First-principles data

- BaSrAl4 (#216): AM05 ΔH_f -0.22 eV atom⁻¹
- Pd5AuIn2 (I4/mmm): optB88-vdW ΔH_f -0.41 eV atom⁻¹
- Cu2Ga2SeSTe2 (#5): DFT (PBEsol) (remark: doubtful: the gap is so narrow that the bands may be inverted) reciprocal of the direction-averaged inverse hole effective mass 0.118 m₀
- PdO2F2 (#2): r²SCAN+rVV10 ΔH_f -0.89 eV atom⁻¹
- InGa2Sb3 (#21): PET-MAD-S 1.6+D3(BJ) (machine-learned potential) Debye temperature Θ_D from the average sound velocity 224.9 K
- CuAu-ordered GaAlN2 (P-4m2), +3.38% shear strain between [100] and [001]: DFT (r2SCAN) average nearest-neighbor distance 1.897 Å, min. Al–1NN distance 1.880 Å, longest Al bond length in the first coordination shell 1.904 Å
- NaTe (#2): DFT (r2SCAN) theoretical energy gap 0.95 eV
- Ta3Si (I4/mmm): DFT (PBEsol) ΔH_f -0.11 eV atom⁻¹; vs experiment: Ta3Si (P42/n): formation enthalpy = -36.9 kcal/mol (298 K)
- Zr2SSeTe2 (#156), in the unit cell of Mo2SSeTe2: r²SCAN+D3(BJ) (remark: without LO-TO splitting) highest-frequency Γ mode without LO–TO splitting 384 cm^-1
- Sr2ThLi2Se5 (#12): r²SCAN+SOC reciprocal of the direction-averaged inverse hole effective mass 0.603 m₀
- Hf2MoN (#71): DFT (r2SCAN) average DOS within approximately ±0.2 eV of the Fermi level 0.621 states/eV per atom, average v_F 3.050 10⁵ m/s
- LiScSn2O6 (#146), under uniaxial strain of +1.2% in the [0001] direction: DFT (r2SCAN) ΔE vs. the undeformed cell 1.002 meV/atom, uniaxial normal stress (compression negative) 2.348 GPa
- BaSr2O3 (#71): DFT (PBEsol) (remark: doubtful) reciprocal of the direction-averaged inverse hole effective mass 2.155 m₀
- ReMo3S4Se2Te2 (#156): rVV10 C33 55.77 GPa, C44 14.10 GPa, Poisson's ratio (Hill) 0.280
- Lu3HfPd4 (#8), +1.6% [001] uniaxial strain, lateral dimensions fixed: r²SCAN+SOC average DOS within approximately ±0.2 eV of the Fermi level 0.558 states/eV per atom
- MgAl2Te4 (#166): rev-vdW-DF2 effective mass of electrons 0.14 m₀